DFT results

Formula	Symmetry	System	Functional	Density of states within about 0.2 eV of the Fermi level [states/eV per atom]
(1 1 0)-oriented Sr2Ca surface	I4/mmm	14.5 Å thick	r2SCAN	1.261